chalcopyrite MgSnAs2 [I-42d] / HSE06+D3 / formation energy: -0.4 eV atom⁻¹